Simulation summary

Within r²SCAN, DyCo3P2 (Pmmn) is found to have a formation energy per atom of -0.9 eV per atom.

Cs₂CdSn (Cmcm) was studied in r²SCAN, where its number of electrons in occupied 5p states per Sn atom equals 3.9 and its centroid of the occupied Sn 5p PDOS (E_VBM = 0) equals -0.98 eV.

Within r2SCAN+rVV10, Ba₂P₃ (P2₁/c) is found to have an average QTAIM charge of Ba of 1.32 e and an average QTAIM charge of P of -0.88 e.

ScIn2F6 (P-1) was studied in r²SCAN (remark: metallic, and in good metals electrons carry most of the heat), where its bulk modulus divided by modulus of rigidity equals 1.67, its longitudinal elastic wave velocity (vl) equals 3.78 km s⁻¹, its vt equals 2.18 km s⁻¹, its average acoustic velocity equals 2.42 km s⁻¹, its Debye temperature equals 289 K and its minimum lattice contribution to the thermal conductivity equals 0.73 W/(m·K).

Within r²SCAN, Li5SbS3I2 (Pnnm) is found to have an effective mass of electrons of 0.63 m_e.

HoBi₂O₄Cl (P4/mmm) was studied in r²SCAN, where its bulk modulus divided by modulus of rigidity equals 1.88, its longitudinal elastic wave velocity (vl) equals 3.98 km s⁻¹, its vt equals 2.22 km s⁻¹, its average acoustic velocity equals 2.47 km s⁻¹, its Debye temperature equals 289 K and its minimum lattice contribution to the thermal conductivity equals 0.72 W/(m·K).

Sc₃CSe₂ (C2/m) was studied in r²SCAN, where its reflectivity (450 nm) equals 34 %, its reflectivity (550 nm) equals 35 %, its reflectivity (633 nm) equals 27 % and its reflectivity (650 nm) equals 26 %.

Within r²SCAN, Hf₂PdGa₂ (P4/mbm) is found to have a number of electrons in occupied 5d states per Hf atom of 3.0, a centre of gravity of the occupied Hf 5d states with respect to the Fermi energy of -2.18 eV, a number of electrons in occupied 4d states per Pd atom of 9.1, a centre of gravity of the occupied Pd 4d states with respect to the Fermi energy of -3.59 eV, a number of electrons in occupied 4s states per Ga atom of 1.0 and a centre of gravity of the occupied Ga 4s states with respect to the Fermi energy of -7.15 eV.